Calculated properties

According to PBE, CoNiAl2 (Pmm2) (uniaxial [001] strain of +1%) has a calculated band gap of 0.00 eV.

At the r²SCAN level, 3C-SiC (F-43m) (remark: doubtful: it includes the strain energy of another functional's geometry) shows an energy relative to the P63mc structure of 0.19 meV/atom.

According to LDA, ordered SnS0.2Se1.8 (P3m1) (remark: doubtful: it includes the strain energy of another functional's geometry) has an energy of formation of -0.33 eV per atom.

According to r²SCAN, In2O (Pn-3m) (remark: without LO-TO splitting) has a top optical phonon of 326 cm⁻¹.

According to MACE-MPA-0 (machine-learned potential), ordered Ba0.5Sr0.5CuO2 (Amm2) (uniaxial [100] strain of -0.8%) has a volume of 15.9 Å³ per atom.

According to PBE, Al2S3 (C2/m) has a mean distance from the S site to its first shell of neighbours of 2.376 Å.

According to PBE+D3, a sheet of GeC (+1.6% uniaxial strain along a shortest lattice vector) has a lowest optical phonon at the zone centre (negative if imaginary) of 298.6 cm⁻¹.

According to r²SCAN, Ta2WCN2 (Pm) (uniaxial [001] strain of +1.2%) has a density of states within about 0.2 eV of the Fermi level of 0.132 states/eV per atom, an energy relative to the unstrained cell of 2.132 meV/atom and a uniaxial stress, positive in tension of 5.134 GPa.

At the PET-OMat-S (machine-learned potential) level, PbSi4Ge5 (R3m) shows an elastic constant C44 of 30.51 GPa, a Poisson's ratio (Hill average) of 0.268, a longitudinal speed of sound in a polycrystal of 4.663 km/s, a transverse speed of sound in a polycrystal of 2.627 km/s and an elastic Debye temperature of 302.2 K.

At the r²SCAN level, Sr2HfRuO6 (P4/mmm) shows a volume of 13.0 Å³ per atom.

At the PBEsol level, ScCu2AlO4 (C2/m) shows a mean electron mass of 0.66 electron masses.

At the r²SCAN level, a sheet of RbF shows a mean in-plane Young's modulus of the sheet of 30.54 N/m.